Zr-doped MgZnO₂ (Pmc2₁), 6.25% Zr_Mg, 1.3×10²¹ cm⁻³, periodically doped ordered alloy, neutral impurities, r2SCAN cell parameters from before doping, excluding SOC; r²SCAN (remark: the same calculation in HSE06 missed its lab check); a-axis optical mass m*_opt (undoped host, rigid bands, same electron concentration): 0.591 m_e; optical effective mass along b of the undoped host in the rigid-band approximation at the same electron concentration: 0.612 m_e; optical effective mass along the c axis (undoped host, rigid bands, same electron concentration): 0.599 m_e
MgZnO₂ (Pmc2₁) with Ga replacing 3.12% of the Mg atoms, a dopant density of 6.6×10²⁰ cm⁻³, periodically doped ordered alloy, neutral impurities, r2SCAN cell parameters from before doping, excluding SOC; LAK on r2SCAN geometries (remark: the same calculation in HSE06 missed its lab check); a-axis optical mass m*_opt (undoped host, rigid bands, same electron concentration): 0.432 m_e; optical effective mass along b of the undoped host in the rigid-band approximation at the same electron concentration: 0.449 m_e; optical effective mass along the c axis (undoped host, rigid bands, same electron concentration): 0.442 m_e
Hf-doped MgZnO₂ (Pmc2₁), 6.25% Hf_Mg, 1.3×10²¹ cm⁻³, periodically doped ordered alloy, neutral impurities, r2SCAN cell parameters from before doping, excluding SOC; LAK on r2SCAN geometries (remark: the same calculation in HSE06 missed its lab check); a-axis optical mass m*_opt (undoped host, rigid bands, same electron concentration): 0.587 m_e; optical effective mass along b of the undoped host in the rigid-band approximation at the same electron concentration: 0.606 m_e; optical effective mass along the c axis (undoped host, rigid bands, same electron concentration): 0.596 m_e
In-doped MgZnO₂ (Pmc2₁), 12.5% In_Mg, 2.6×10²¹ cm⁻³, periodically doped ordered alloy, neutral impurities, r2SCAN cell parameters from before doping, excluding SOC; HSE06 on r2SCAN geometries (remark: this method missed its lab check); a-axis optical mass m*_opt (undoped host, rigid bands, same electron concentration): 0.567 m_e; optical effective mass along b of the undoped host in the rigid-band approximation at the same electron concentration: 0.584 m_e; optical effective mass along the c axis (undoped host, rigid bands, same electron concentration): 0.574 m_e